LaCo2Ge2 (I4/mmm) by PBE -> calculated density 7.70 g/cm^3, decomposition energy (negative if stable) -39 meV atom⁻¹, cohesive energy 4.93 eV atom⁻¹, electronic density of states at the Fermi level N(EF) 0.73 per eV per atom
AuOBr (No. 14) by r2SCAN+D4 -> calculated density 7.88 g/cm^3, decomposition energy (negative if stable) 35 meV atom⁻¹
SrHgSiS4 (No. 82) by r²SCAN -> calculated density 4.38 g/cm^3, decomposition energy (negative if stable) 23 meV atom⁻¹
BeMnSe2 (I-42d) by r2SCAN+rVV10 -> calculated density 4.50 g/cm^3, decomposition energy (negative if stable) 39 meV atom⁻¹, cohesive energy 4.09 eV atom⁻¹
cubic Cs2AgFeCl6 by r2SCAN+U -> calculated density 3.91 g/cm^3
ZnInGaS4 (P63mc) by r2SCAN+rVV10 -> calculated density 4.22 g/cm^3, decomposition energy (negative if stable) 84 meV atom⁻¹, cohesive energy 3.59 eV atom⁻¹
Na2ZnP2O7 (No. 136) by r²SCAN -> calculated density 3.11 g/cm^3, decomposition energy (negative if stable) 9 meV atom⁻¹, cohesive energy 4.86 eV atom⁻¹
KTlPb2S3 (No. 5) by r2SCAN+rVV10 -> calculated density 6.05 g/cm^3, cohesive energy 3.40 eV atom⁻¹
Li2CaGeO4 (No. 31) by r²SCAN -> calculated density 3.49 g/cm^3, decomposition energy (negative if stable) 13 meV atom⁻¹, cohesive energy 5.00 eV atom⁻¹
MgTiRh6B (No. 216) by r²SCAN -> calculated density 9.58 g/cm^3, decomposition energy (negative if stable) 14 meV atom⁻¹, cohesive energy 5.58 eV atom⁻¹, electronic density of states at the Fermi level N(EF) 0.56 per eV per atom
BaHgSe2 (Pbcm) by r2SCAN+rVV10 -> calculated density 6.75 g/cm^3, cohesive energy 3.41 eV atom⁻¹
KSi2N3 (No. 15) by r2SCAN+rVV10 -> calculated density 3.14 g/cm^3, decomposition energy (negative if stable) 12 meV atom⁻¹, cohesive energy 5.34 eV atom⁻¹
KB2F7 (No. 5) by PBE -> calculated density 1.74 g/cm^3, decomposition energy (negative if stable) 6 meV atom⁻¹, cohesive energy 5.08 eV atom⁻¹
Pd3Bi2 (No. 59) by r²SCAN -> calculated density 12.07 g/cm^3, decomposition energy (negative if stable) 32 meV atom⁻¹, cohesive energy 3.62 eV atom⁻¹, electronic density of states at the Fermi level N(EF) 0.40 per eV per atom
Li8Tc6O25 (No. 1) by r²SCAN -> calculated density 3.37 g/cm^3, decomposition energy (negative if stable) 37 meV atom⁻¹, cohesive energy 4.89 eV atom⁻¹
Tl2Fe4O7 (No. 8) by r²SCAN -> calculated density 6.29 g/cm^3, cohesive energy 4.61 eV atom⁻¹